PbH$_{4}$ in C2/c by GW (G0W0 from r2SCAN) → calculated band gap 6.9 eV
LuBiC$_{3}$N$_{6}$ in R3, ε$_{biax}$ = +2% in the (0001) plane by DFT-HSE06 → calculated band gap 4.0 eV
Ta3Cr3C2N4 in P3m1 by MS-B86bl → calculated band gap 0.0 eV
CsRb$_{3}$P$_{2}$F$_{10}$ in Pmm2 by DD-PBE0 → calculated band gap 8.6 eV